Pb₃SnGe₄Te₈ (space group R3m)
functional: r²SCAN+rVV10
shear modulus: 22 GPa
Young's modulus of elasticity: 55 GPa

LaCuO3 (space group Ibca)
functional: r²SCAN+U
shear modulus: 29 GPa
Young's modulus of elasticity: 80 GPa

Na2LuO2 (space group P-3m1)
functional: r²SCAN+rVV10
incompressibility: 52 GPa

Ti₄MoC₅ (space group I4/m), spin-orbit: if heavy
functional: r²SCAN with the coupling to phonons
r2SCAN electronic specific heat coefficient γ, including any spin-orbit correction: 10.93 mJ/(mol K²)

Ca₈Pd (space group Fm3̄m)
functional: DFT-r2SCAN
net magnetic moment μ: 0.00 μ_B/atom

MgMnO₃ ilmenite, temperature: 300
functional: r²SCAN+U
remark: without scattering by spins
r2SCAN+U Boltzmann-transport lattice thermal conductivity κl along the highest-κ direction at 300 K: 24.32 W/(m K)
average lattice thermal conductivity of the isotopically pure crystal at 300 K (BTE, r2SCAN+U): 22.59 W/(m K)
κph,a (300 K, r2SCAN+U BTE): 24.32 W/(m K)
κ_lat,b (300 K, BTE, r²SCAN+U): 24.32 W/(m K)
κL along c at 300 K (r2SCAN+U, phonon BTE): 18.21 W/(m K)

SrZnTaN₃ (space group Cc)
functional: DFT-HSE06
computed electronic band gap: 3.71 eV

ScSbO₄ (space group Pnc2)
functional: DFT-r2SCAN
ΔHf: -2.55 eV per atom